Simulation summary

Compound, System, Functional, Remark, Log10 of the zero-point-corrected forward rate per second (at 125 °C), Log10 of the zero-point-corrected forward rate per second (at 400 °C)
Al₂O₃/Al₀.₂₅Ga₀.₇₅N(0001) interface with a nearby oxygen vacancy, "1.1 Å into the amorphous Al2O3 from interface 2, the N face, (000-1), of Al0.25Ga0.75N against Al2O3, total charge +1, reaction: H in the O vacancy → the vacancy + H on a nearby anion", HSE06 + transition-state theory with a kT/h prefactor, one path at one site in one model; not checked against measurements, -13.4, -2.4
"an As dangling bond (backed by one Al, one Ga and one In) near the interface of Al2O3 on As-terminated In0.5Ga0.5As(001)", "1.1 Å into the In0.5Ga0.5As from interface 1, the upper As-terminated (001) face of In0.5Ga0.5As against Al2O3, total charge 0, reaction: As-H → bare As + H on a nearby anion", RPBE + transition-state theory with a kT/h prefactor, one path at one site in one model; not checked against measurements, 3.7, 7.7